First-principles data

crystal  space group  system  method  A_iso(¹³C) [MHz]  b(¹³C) (where A∥ = a + 2b) [MHz]  net spin within the atom's Voronoi cell [electrons]  net s-electron spin within the atom's projector augmented-wave sphere [electrons]  PAW-sphere p spin population of the atom [electrons]
diamond (C)  -  Mg-Be pair (Mg_C–Be_C), charge 0, spin 1, about C3v symmetry, nucleus: C with 4 C at 1.51 to 1.55 Å, 1.51 Å from the atom with the most spin, mean of 6 alike  DFT-HSE06  -5.13  1.42  0.010  -0.001  0.001
3C-SiC  F-43m  vacancy-Al pair (V_C–Al_Si), 3C polytype, charge 0, spin 1/2, about Cs symmetry, nucleus: C with 4 Si at 1.88 to 1.90 Å, 1.9 Å from the atom with the most spin  DFT-HSE06  12.7  2.33  0.023  0.002  0.009
monoclinic HfO2  -  Mg-C pair (Mg_Hf–C_O), charge +1, spin 1/2, on the O site with 3 Hf at a mean 2.08 Å, about C1 symmetry, nucleus: C with 2 O at 1.41 to 1.43 Å, 1 Mg at 2.16 Å and 2 Hf at 2.40 to 2.66 Å, part of the defect and with the most spin  DFT-HSE06  87.7  68.0  0.598  0.024  0.337